monoclinic tungstia (P2_1/c, monoclinic), B substituting for W
functional: r2SCAN
remark: this charge state isn't settled
d_NN(B–O) at q = +3: 1.36 Å
B dopant offset from the lattice site at q = +3: 1.47 Å
d_NN(B–O) at q = +2: 1.36 Å
B dopant offset from the lattice site at q = +2: 1.42 Å
d_NN(B–O) at q = -3: 1.37 Å
B dopant offset from the lattice site at q = -3: 1.11 Å

InGaZnO4 in the amorphous phase, Zn atom (bonded to 4 O; 3.64 Å from the defect) at interstitial H (charge -1; as a hydroxyl; nearest metals In at 2.5 Å, Ga at 2.6 Å, Ga at 2.7 Å, In at 2.8 Å and Ga at 2.9 Å)
functional: HSE06 on r²SCAN geometries
remark: such values missed their lab check; a learned potential made the glass; metals trap two of the electrons, and in HSE06 such forms are almost never as stable as charge +1
⁶⁷Zn quadrupolar coupling constant C_Q: -23.2 MHz